A neutral missing cesium atom (V_Cs) (next to 6 H) in monoclinic Cs5H4Br in C2/m, no. 12 (30-atom host supercell, chemical potentials taken from the elemental phases) was studied in r²SCAN, where its formation energy equals 3.02 eV.
A neutral gold-on-lanthanum antisite defect (Au_La) in orthorhombic LaAuS2 in Pmma, no. 51 (32-atom host supercell, chemical potentials taken from the elemental phases) was studied in PBEsol, where its formation energy equals 7.06 eV.
A neutral Zr interstitial in Zr2Cu2GeSiP2 in P-4m2 (32-atom cell, from the pure elements) was studied in vdW-DF2 (remark: doubtful: it includes the strain energy of another functional's geometry), where its formation energy equals 6.65 eV.
Within LDA, a neutral Te vacancy (site 1 of 7) in WMo3STe7 in Cm (24-atom cell, from the pure elements) (remark: doubtful: it includes the strain energy of another functional's geometry) is found to have a formation energy of 3.05 eV.
A neutral missing ruthenium atom (V_Ru) (next to 2 Nb, 5 Ru and 6 Ta) in monoclinic Ta5NbRu6 in C2/m, no. 12 (24-atom host supercell, chemical potentials taken from the elemental phases) was studied in mBEEF (remark: doubtful: it includes the strain energy of another functional's geometry), where its formation energy equals 2.83 eV.
Within PET-MAD-S 1.6 (machine-learned potential), a neutral Te interstitial in HfTi4Se8Te2 in P-3m1 (45-atom cell, from the pure elements) (remark: doubtful: it includes the strain energy of another functional's geometry) is found to have a formation energy of 2.56 eV.
A neutral As vacancy (next to 2 Ga and 2 In) in InGa3NAs3 in Pm (32-atom cell, from the pure elements) was studied in HSE06 (remark: doubtful: it includes the strain energy of another functional's geometry), where its formation energy equals 1.68 eV.
A neutral missing hafnium atom (V_Hf) in rhombohedral ordered HfTa0.5Nb0.5C2 in R-3m, no. 166 (32-atom host supercell, chemical potentials taken from the elemental phases) was studied in MACE-MPA-0 (machine-learned potential), where its formation energy equals 6.25 eV.